Crystal & System & Method & Remark & Result \\
\hline
tetragonal P42/nmc phase of HfO$_{2}$ with 12.5% of its cations replaced by Ce atoms clustered on adjacent sites & stress-free, Hf28Ce4O64 cell & r2SCAN+rVV10 & the tetragonal cell is distorted, and is tetragonal only on average; the cell is held, and may deform if free & mean Born effective charge of Ce 5.32 e; mean Born effective charge of Hf 5.32 e; mean Born effective charge of O -2.66 e \\
polar orthorhombic Hf$_{0.5}$Zr$_{0.5}$O$_{2}$ with Ce substituting for 6.25% of the cations & (001) film at +3% biaxial strain, one quasi-random Hf15Zr15Ce2O64 cell & r2SCAN+rVV10 & - & mean Born effective charge of Ce 5.47 e; mean Born effective charge of Hf 5.28 e; mean Born effective charge of Zr 5.35 e; mean Born effective charge of O -2.66 e \\
polar orthorhombic (Pca21) HfO2 with Ce on 3.12% of the cation sites & stress-free, one quasi-random Hf31CeO64 cell & r2SCAN+rVV10 & - & mean Born effective charge of Ce 5.46 e; mean Born effective charge of Hf 5.22 e; mean Born effective charge of O -2.61 e \\